We ran r²SCAN+rVV10 on a short-circuited Mo(110)/ZrO2(001)/Mo(110) capacitor with a polar Pca2_1 film (10 cation planes thick, bcc Mo strained to fit the film, abrupt single-domain model, polarization counted from cubic fluorite, at the interface that the polarization points away from) (remark: not checked against measurements) and found that its area-normalised count of contacts from film oxygen to electrode molybdenum is 18.8 per nm², its minimum distance between O in the film and Mo in the electrode is 2.06 Å, its average O(film)–Mo(electrode) contact distance is 2.18 Å, its area-normalised count of contacts from film zirconium to electrode molybdenum is 26.3 per nm², its minimum distance between Zr in the film and Mo in the electrode is 2.94 Å and its average Zr(film)–Mo(electrode) contact distance is 3.42 Å.
We ran r²SCAN+rVV10 on a shorted capacitor of polar (Pca21) Hf0.5Zr0.5O2 (001) between Mo(110) electrodes (8 cation planes thick, ordered alloy, bcc Mo strained to fit the film, abrupt single-domain model, polarization counted from cubic fluorite, with Sc in place of all the outermost cations and 1/2 O removed for each outermost cation at its top interface, polarized away from the top interface, at the interface that the polarization points away from) (remark: not checked against measurements) and found that its area-normalised count of contacts from film oxygen to electrode molybdenum is 11.4 per nm², its minimum distance between O in the film and Mo in the electrode is 2.06 Å, its average O(film)–Mo(electrode) contact distance is 2.14 Å, its area-normalised count of contacts from film scandium to electrode molybdenum is 20.2 per nm², its minimum distance between Sc in the film and Mo in the electrode is 3.07 Å and its average Sc(film)–Mo(electrode) contact distance is 3.51 Å.